BaRuO4F (C2/m)
functional: GGA-PBEsol
largest local spin magnetic moment μ_spin: 0.404 μB

Ga3P2As (P63mc), neutral P vacancy (site 1 of 2), 36-atom cell
functional: mBEEF
largest local spin magnetic moment μ_spin: 0.123 μB

(11-20)-oriented LiCrSe2 surface (R-3m), 3.7 Å thick film
functional: PBEsol+U+SOC
largest local spin magnetic moment μ_spin: 3.474 μB
maximum magnitude of the site-projected orbital moment: 0.016 μB

(111)-oriented L12 Pu3Ga surface, 7.7 Å thick film
functional: LDA
remark: not the ground state; doubtful: differences from other cells or methods may come from unequal k-meshes, smearings or other settings
largest local spin magnetic moment μ_spin: 4.895 μB